Computed values

At the r2SCAN+rVV10 level, a film of Pnma TiSi(001) on Pnma MoO3(100) (remark: this method failed a lab check: work of separation) shows a work of separation W_sep of 1.46 J/m2.
According to r2SCAN+rVV10, a film of R-3m PtCoO2(01-12) on Pnma MoGe2(001) has a work of separation W_sep of 3.00 J/m2, a shortest nearest-neighbor distance across the interface of 2.02 Å and a work function of the film minus that of the substrate of 0.66 eV.
At the r2SCAN+rVV10 level, TiB(101) (FeB type) with a CoAl(110) overlayer shows a work of separation W_sep of 3.42 J/m2, a work of adhesion (limited to the metal's work of cohesion) of 3.42 J/m2, a wetting angle θ of 74 ° and a separation between the metal and substrate slabs of 1.60 Å.
According to r2SCAN+rVV10, NiGe(011) (MnP type) with a Pt3Sn(111) overlayer (remark: this method failed its lab check) has a work of separation W_sep of 2.44 J/m2, a work of adhesion (limited to the metal's work of cohesion) of 2.44 J/m2 and a wetting angle θ of 65 °.
According to r2SCAN+rVV10, CaI2 in bilayer form has an ideal work of separation of 0.159 J/m2, an interlayer shear force constant per unit area of 8.0 GPa/nm and a gap between the layers' outermost nuclei of 3.449 Å.
According to r2SCAN+rVV10, a film of Fm-3m Co2MnSn(111) on P6_3/mmc C(0001) has a work of separation W_sep of 1.22 J/m2, a shortest nearest-neighbor distance across the interface of 2.19 Å and a work function of the film minus that of the substrate of -0.26 eV.
According to r2SCAN+rVV10, N-terminated Ti3AlN(111) (antiperovskite type) with an Ag(001) overlayer has a work of separation W_sep of 1.97 J/m2, a work of adhesion (limited to the metal's work of cohesion) of 1.97 J/m2, a wetting angle θ of 59 ° and a separation between the metal and substrate slabs of 1.68 Å.
At the r2SCAN+rVV10 level, Pnnm PtGe2(010) on R-3m AgInO2(01-12) (remark: this method failed a lab check: work of separation) shows a work of separation W_sep of 1.25 J/m2.
At the r2SCAN+rVV10 level, P-6m2 MoP(10-10) on P-1 HfZrO4(001) [baddeleyite (001)] (remark: this method failed a lab check: work of separation) shows a work of separation W_sep of 1.02 J/m2.
According to r2SCAN+rVV10, a film of P4_2/mnm TaO2(110) on Pbcn Mo2C(111) has a work of separation W_sep of 2.36 J/m2, a shortest nearest-neighbor distance across the interface of 2.09 Å and a work function of the film minus that of the substrate of 0.12 eV.
At the r2SCAN+rVV10 level, a film of P4/nmm ZrSiS(001) on I4/mmm Sr3Ti2O7(001) (remark: this method failed a lab check: work of separation) shows a work of separation W_sep of 0.41 J/m2.
According to r2SCAN+rVV10, a film of P4/nmm LaCuOS(001) on F-43m DyNiSb(100) has a work of separation W_sep of 1.92 J/m2, a shortest nearest-neighbor distance across the interface of 2.20 Å and an interfacial dipole of 0.18 eV.